α-Al2O3 (space group R-3c, rhombohedral), complex of a Cl substitutional on O and a Ca substitutional on Al, charge +2, spin 1, about C1 symmetry, nucleus: O with 3 Al at 1.85 to 1.93 Å, 1 Ca at 2.09 Å and 1 O at 2.11 Å, 2.11 Å from the atom with the most spin by DFT-HSE06 => isotropic hyperfine interaction with the oxygen-17 nucleus -38.3 MHz, A_dip(¹⁷O) (A∥ = A_iso + 2A_dip) -30.2 MHz, ¹⁷O C_Q -5.28 MHz, EFG asymmetry (V_xx − V_yy)/V_zz 0.28, local spin population from Voronoi analysis 0.356 electrons, N_s↑ − N_s↓ in the atom's PAW sphere 0.012 electrons
MgO (space group Fm-3m), Ga on Mg's site next to Sc on Mg's site, charge +1, spin 1/2, about C2v symmetry, nucleus: O with 5 Mg at 2.07 to 2.13 Å and 1 Ga at 2.17 Å, 2.17 Å from the atom with the most spin, mean of 2 alike by DD-PBE0 on HSE06 geometries (remark: this charge is never the stable one) => isotropic hyperfine interaction with the oxygen-17 nucleus -121 MHz, A_dip(¹⁷O) (A∥ = A_iso + 2A_dip) -12.2 MHz, ¹⁷O C_Q -1.14 MHz, local spin population from Voronoi analysis 0.083 electrons
baddeleyite (ZrO2), complex of a N substitutional on O and a Cl substitutional on O, charge +3, spin 1/2, on the O site with 3 Zr at a mean 2.09 Å and the O site with 3 Zr at a mean 2.09 Å, about C1 symmetry, nucleus: O with 1 N at 1.37 Å and 3 Zr at 2.26 to 2.29 Å, 1.37 Å from the atom with the most spin by r2SCAN on HSE06 geometries (remark: in a test radical the isotropic part was over 25% off the all-electron value) => isotropic hyperfine interaction with the oxygen-17 nucleus -24.7 MHz, A_dip(¹⁷O) (A∥ = A_iso + 2A_dip) -23.6 MHz
ordered Hf0.5Zr0.5O2 (space group Pc, monoclinic), complex of a vacant O site and a Sr substitutional on Hf, polar orthorhombic phase, Hf and Zr in alternate (001) planes, charge +1, spin 1/2, on the O site with 2 Hf and 1 Zr at a mean 2.11 Å, about C1 symmetry, nucleus: O with 2 Hf at 2.11 to 2.18 Å, 1 O at 2.20 Å and 1 Zr at 2.21 Å, 2.2 Å from the atom with the most spin by DD-PBE0 on HSE06 geometries (remark: this charge is never the stable one) => isotropic hyperfine interaction with the oxygen-17 nucleus -58.3 MHz, A_dip(¹⁷O) (A∥ = A_iso + 2A_dip) -76.5 MHz, ¹⁷O C_Q -7.30 MHz, local spin population from Voronoi analysis 0.478 electrons
monoclinic HfO2, complex of a Sn substitutional on Hf and a F substitutional on O, charge 0, spin 1/2, on the O site with 3 Hf at a mean 2.08 Å, about C1 symmetry, nucleus: O with 3 Hf at 2.13 to 2.21 Å and 1 Sn at 2.21 Å, 2.21 Å from the atom with the most spin by DD-PBE0 on HSE06 geometries (remark: this charge is never the stable one) => isotropic hyperfine interaction with the oxygen-17 nucleus -93.5 MHz, A_dip(¹⁷O) (A∥ = A_iso + 2A_dip) -13.0 MHz, ¹⁷O C_Q -1.23 MHz, local spin population from Voronoi analysis 0.092 electrons
alpha-quartz GeO2, Hf substitutional on Ge, charge +1, spin 1/2, about C1 symmetry, nucleus: O with 2 Ge at 1.75 Å, 2.91 Å from the atom with the most spin by DFT-HSE06 => isotropic hyperfine interaction with the oxygen-17 nucleus -6.96 MHz, A_dip(¹⁷O) (A∥ = A_iso + 2A_dip) -3.63 MHz, ¹⁷O C_Q -7.26 MHz, EFG asymmetry (V_xx − V_yy)/V_zz 0.69, local spin population from Voronoi analysis 0.019 electrons, N_s↑ − N_s↓ in the atom's PAW sphere 0.001 electrons
monoclinic Ga2O3, complex of a S substitutional on O and a Fe substitutional on Ga, charge 0, spin 5/2, on the O site with 3 Ga at a mean 1.91 Å and the Ga site with 6 O at a mean 2.00 Å, about C1 symmetry, nucleus: O with 3 Ga at 1.86 to 2.10 Å and 1 Fe at 2.15 Å, 2.15 Å from the atom with the most spin by DD-PBE0 on HSE06 geometries => isotropic hyperfine interaction with the oxygen-17 nucleus -10.3 MHz, A_dip(¹⁷O) (A∥ = A_iso + 2A_dip) -2.54 MHz, ¹⁷O C_Q -2.27 MHz, local spin population from Voronoi analysis 0.071 electrons
HfSiO4 (space group I4_1/amd, tetragonal), Fe substitutional on Hf, charge +1, spin 7/2, about C1 symmetry, nucleus: O with 1 Si at 1.63 Å, 1 Fe at 2.03 Å and 1 Hf at 2.13 Å, 2.03 Å from the atom with the most spin by r2SCAN on HSE06 geometries (remark: in a test radical the isotropic part was over 25% off the all-electron value) => isotropic hyperfine interaction with the oxygen-17 nucleus -9.23 MHz, A_dip(¹⁷O) (A∥ = A_iso + 2A_dip) -2.90 MHz